Simulation summary

formula; system; method; remark; [m_opt(SOC) − m_opt(no SOC)]/m_opt(no SOC) for the rigid-band pristine host with the same number of electrons [%]
InAlP2 in the P-4m2 structure with 6.25% substitution of Al by Si (6.8×10²⁰ cm⁻³); ordered alloy, periodically repeated neutral dopants, lattice constants fixed at the undoped r2SCAN values; DFT-r2SCAN; the same calculation in HSE06 missed its lab check; 1
rutile GeO2 (P42/mnm) with W at 2.08% of the Ge positions and a dopant density of 7.5 × 10²⁰ /cm³; periodic array of neutral dopants, at the undoped r2SCAN lattice, site symmetry mmm; DFT-r2SCAN; "the same calculation in HSE06 missed its lab check; another form is close in energy, and other methods may prefer it; dopant states pin the Fermi level, so the carrier count is an estimate"; 0.0
rutile GeO2 (P42/mnm) with Cl on 2.08% of the O sites (1.5×10²¹ cm⁻³); periodic array of neutral dopants, at the undoped r2SCAN lattice; DFT-r2SCAN; the same calculation in HSE06 missed its lab check; 0.0